DFT results

crystal, symmetry, system, functional, result
Cu1 La3 Se7 Sn1, P6_3, -, PBEsol, minimum optical phonon frequency ω_min at the Γ point (imaginary modes negative) 41.30 cm-1
Cl1 I2 K1 Sn1, P2_1/m, -, r2SCAN+rVV10, minimum optical phonon frequency ω_min at the Γ point (imaginary modes negative) 22.18 cm-1
MgCd5S6, C222, -, r2SCAN, "minimum optical phonon frequency ω_min at the Γ point (imaginary modes negative) 51.97 cm-1; orientationally averaged electronic relative permittivity ε_r,∞ 5.115; long-wavelength refractive index n_∞ averaged over polarisation directions 2.262"
I3 Rb2 Tl1, Immm, ε_biax = -1.5% in the (001) plane, HSE06, minimum optical phonon frequency ω_min at the Γ point (imaginary modes negative) 27.42 cm-1